At the r2SCAN level, antifluorite K2Se in Fm-3m ((001)-plane biaxial strain: +3%) shows an energy relative to the unstrained cell of 6.672 meV/atom and a mean in-plane stress, positive in tension of 0.957 GPa.
According to LDA, a free-standing 2D crystal of C (uniaxially strained in-plane by +0.75%, normal to a shortest lattice vector) has an energy relative to the unstrained cell of 1.121 meV/atom and a uniaxial stress, positive in tension of 2.629 N/m.
According to PBE, SnTi2Sr3O9 in P4/mmm (+2.4% uniaxial deformation along [100]) has an energy relative to the unstrained cell of 5.156 meV/atom and a uniaxial stress, positive in tension of 5.402 GPa.
According to PW91, Sn4CuAu3 in P-3m1 (+2% biaxial strain in the (0001) plane) (remark: doubtful: it includes the strain energy of another functional's geometry) has an energy relative to the unstrained cell of 5.797 meV/atom.
At the SCAN level, In4AsN3 in P-43m (+0.75% uniaxial strain along [111]) shows an energy relative to the unstrained cell of 0.177 meV/atom and a uniaxial stress, positive in tension of 0.852 GPa.
According to PBE, Ta2O5 in Pmm2 (-1.6% uniaxial strain along [010]) has an energy relative to the unstrained cell of 2.384 meV/atom and a uniaxial stress, positive in tension of -3.561 GPa.
At the GFN1-xTB (tight binding) level, SnSi5 in C2/m ((100)-plane biaxial strain: -1.5%) shows an energy relative to the unstrained cell of 4.966 meV/atom and a mean in-plane stress, positive in tension of -2.292 GPa.
According to r2SCAN, Pt3Ru5 in P-6m2 ((0001)-plane biaxial strain: +2.4%) (remark: doubtful) has an energy relative to the unstrained cell of 25.86 meV/atom.
According to vdW-DF-cx, Cd2SSe in P-4m2 (+1.5% biaxial strain in the (001) plane) has an energy relative to the unstrained cell of 1.510 meV/atom and a mean in-plane stress, positive in tension of 0.585 GPa.
According to PET-OMAD-S (machine-learned potential), Sr3ZrHfTiO9 in Amm2 (+1.5% biaxial strain in the (100) plane) has an energy relative to the unstrained cell of 5.767 meV/atom and a mean in-plane stress, positive in tension of 4.538 GPa.
At the PET-MAD-S 1.6 (machine-learned potential) level, WTiCP in R3m ((10-10)-plane biaxial strain: +2.4%) shows an energy relative to the unstrained cell of 16.73 meV/atom and a mean in-plane stress, positive in tension of 8.411 GPa.
According to r2SCAN, cubic BaTiO3 in Pm-3m (+1.6% biaxial strain in the (001) plane) (remark: doubtful) has an energy relative to the unstrained cell of 6.700 meV/atom.
At the PET-OMat-S (machine-learned potential) level, AlCuNi in I4mm (+2% biaxial strain in (100), no Poisson relaxation) shows an energy relative to the unstrained cell of 8.494 meV/atom and a mean in-plane stress, positive in tension of 5.407 GPa.
At the PBE level, ordered Ga0.25Al0.75N in P-43m ((001)-plane biaxial strain: -2%) shows an energy relative to the unstrained cell of 7.931 meV/atom and a mean in-plane stress, positive in tension of -5.745 GPa.
At the PET-OMAD-S (machine-learned potential) level, a sheet of WMoO6 (+1.2% biaxial strain in its plane) shows an energy relative to the unstrained cell of 4.617 meV/atom and a mean in-plane stress, positive in tension of 3.466 N/m.
According to rigid-ion Morse (force field), MgZn2O3 in Cm (+1.2% biaxial strain in the (100) plane) has an energy relative to the unstrained cell of 1.883 meV/atom and a mean in-plane stress, positive in tension of 2.137 GPa.
At the PBEsol level, ordered Rb0.5K0.5NbO3 in P4/mmm (-0.8% uniaxial deformation along [001]) shows an energy relative to the unstrained cell of 1.029 meV/atom and a uniaxial stress, positive in tension of -3.160 GPa.
At the PET-MAD-S 1.6 (machine-learned potential) level, Ag2BaAs2 in I4/mmm (+1.5% uniaxial deformation along [100]) shows an energy relative to the unstrained cell of 1.241 meV/atom and a uniaxial stress, positive in tension of 1.132 GPa.
According to PBE, B2NP in R3m ((0001)-plane biaxial strain: -2%) has an energy relative to the unstrained cell of 11.86 meV/atom and a mean in-plane stress, positive in tension of -11.11 GPa.
At the PET-OMat-S (machine-learned potential) level, AgO in P42/mmc (+0.75% biaxial strain in the (001) plane) shows an energy relative to the unstrained cell of 0.418 meV/atom and a mean in-plane stress, positive in tension of 0.588 GPa.
At the vdW-DF2 level, MoSeTe in R3m (+6.75% shear strain between [1-100] and [11-20]) shows an energy relative to the unstrained cell of 15.04 meV/atom and a shear stress of 2.639 GPa.
At the PBEsol level, Al2PSb in R3m (+1.6% biaxial strain in the (0001) plane) shows an energy relative to the unstrained cell of 5.327 meV/atom and a mean in-plane stress, positive in tension of 2.127 GPa.
According to SevenNet-0 (machine-learned potential), ordered In0.75Ga0.25P in P3m1 (+1% uniaxial deformation along [1-100]) has an energy relative to the unstrained cell of 0.592 meV/atom and a uniaxial stress, positive in tension of 0.767 GPa.
At the PBEsol level, TiO2-II in Pbcn ((001)-plane biaxial strain: -0.5%) shows an energy relative to the unstrained cell of 0.705 meV/atom and a mean in-plane stress, positive in tension of -1.856 GPa.